| crystal | space group | system | method | remark | result | measured |
|---|---|---|---|---|---|---|
| CsRbNbI6 | F-43m | - | WC | doubtful: the cell and its end members may not have kept one structure | E_mix (ref. Cs₂NbI₆ and Rb₂NbI₆, both Fm-3m) 0.253 meV per atom | - |
| InGaAl4Sb6 | Cm | - | HSE | - | lattice constant a 22.86 Å; unit-cell parameter b 4.404 Å; lattice constant c 7.630 Å; theoretical density 4.691 g/cm^3; mean nearest-neighbor separation 2.675 Å; lattice angle β of the conventional cell 109.5 ° | - |
| ZnSe | R3m | (11-20) surface, 8.0 Å film | HSE | - | mean nearest-neighbor separation 2.405 Å; height difference between the highest and lowest nuclei in the film 6.409 Å; minimum nearest-neighbour distance 2.381 Å | - |
| LaLuGa₂O₆ | R32 | - | r2SCAN+D3(BJ)-ATM | - | atomic volume 11.2 Å3/atom | - |
| Sc₂Sb | P4/nmm | (101) facet, 11.0 Å thin film | GGA-PBEsol | - | work function 2.83 eV | - |
| SrCa5Ag6 | P2/m | neutral Sr-on-Ca antisite (site 2 of 3), 24-atom cell | GGA-PBEsol | - | average DOS within approximately ±0.4 eV of the Fermi level 0.672 states/eV per atom | - |
| ZrFe4Si2 | P42/mnm | - | PBEsol+SOC | - | average DOS within approximately ±0.4 eV of the Fermi level 1.005 states/eV per atom; maximum local spin moment 1.480 μB; largest single-atom μ_orb (magnitude) 0.056 μB | - |
| kesterite Cu₂ZnGeTe₄ | - | Cr atom occupying a Cu lattice site (Cr_Cu) (site 2 of 2), substituted fraction x = 1/8 | r2SCAN+rVV10 | doubtful: it includes the strain energy of another functional's geometry | substitutional energy 0.44 eV | - |
| Y₂PtZn₅ | P2₁/m | Ga atom occupying a Zn lattice site (Ga_Zn) (9-fold site), substituted fraction x = 1/20 | r²SCAN | - | average DOS within approximately ±0.4 eV of the Fermi level 0.450 states/eV per atom | - |
| Ta₂Se | P4/nmm | W atom occupying a Ta lattice site (W_Ta) (14-fold site), substituted fraction x = 1/16 | rev-vdW-DF2 | - | substitutional energy 0.41 eV | - |
| Ba5Ca | Amm2 | (010) surface, 4.3 Å film | LDA | - | computed bandgap energy 0.00 eV | - |
| Sc₅Sb₄Se | Immm | (001) facet, 10.1 Å thin film | SOGGA | doubtful: it includes the strain energy of another functional's geometry | surface energy 1.25 J m⁻² | - |
| Ti₃Pt | Pm-3n | - | r²SCAN | - | lattice constant a 5.025 Å | a = 5.032 Å (A15) |
| CaMgAuIn | Cmc21 | - | r²SCAN | - | ΔHf -0.64 eV per atom | - |
| LaPdTl | P31m | Ge atom occupying a Tl lattice site (Ge_Tl), substituted fraction x = 1/9 | GGA-PBEsol | - | average DOS within approximately ±0.4 eV of the Fermi level 0.608 states/eV per atom | - |
| Ca₂Zn₃ | Immm | Al atom occupying a Zn lattice site (Al_Zn) (site 1 of 2), 16.7% Al substitution | r²SCAN | - | average DOS within approximately ±0.4 eV of the Fermi level 0.455 states/eV per atom | - |
| VOF (vanadium(III) oxyfluoride) | P4₁2₁2 | (100) facet, 9.2 Å thin film | GGA-PBEsol | - | work function 4.82 eV | - |
| BaSrSeTe | R3m | (11-20) facet, 11.6 Å thin film | HSEsol | - | valence band maximum below the vacuum level 4.41 eV | - |
| Au₂BrI | - | S atom occupying an I lattice site (S_I) in a sheet, substituted fraction x = 1/9 | vdW-DF-cx | doubtful: the moment doesn't fit the electron count, so bands are partly filled on this k-mesh | net spin magnetic moment per cell 0.567 μB; maximum local spin moment 0.234 μB | - |
| In4Al5Ga3P6As6 | P1 | - | PET-OMAD-S+D3(BJ) (machine-learned potential) | - | shear modulus (VRH average) 33.52 GPa; modulus of elasticity (Hill average) 87.23 GPa; highest Γ-point phonon frequency of the simulation cell 423.7 cm-1; E_mix (ref. In₂Ga₄P₃As₃ and In₂Al₄P₃As₃, both P1) 2.872 meV per atom; Voigt-Reuss-Hill Poisson ratio ν_VRH 0.301; Vickers hardness (empirical model) 5.062 GPa | - |
| InGaAl₂N₄ | Amm2 | - | TM | - | computed maximum bandgap in the neighbourhood of the Fermi energy 1.690 eV; computed energy separation between the highest filled and lowest empty states 1.690 eV | - |
| MgCd4SeTe4 | Cm | - | r²SCAN | - | lattice constant a 15.13 Å; unit-cell parameter b 4.571 Å; lattice constant c 11.17 Å | - |
| Cd₂GeSe₄ | I-4 | As atom occupying a Se lattice site (As_Se), substituted fraction x = 1/20 | HSE12 | - | computed maximum bandgap in the neighbourhood of the Fermi energy 1.677 eV; computed energy separation between the highest filled and lowest empty states 1.677 eV; net spin magnetic moment per cell 1 μB; maximum local spin moment 0.423 μB | - |
| LaNiO2 | P4/mmm | Hf substituting for Ni, 1 in 8 | r²SCAN | doubtful | average DOS within approximately ±0.4 eV of the Fermi level 0.146 states/eV per atom; net spin magnetic moment per cell 7.272 μB | - |